{"compound": "Fe9Co7", "space_group": "Pm-3m", "method": "PBEsol", "energy of formation [eV per atom]": 0.0}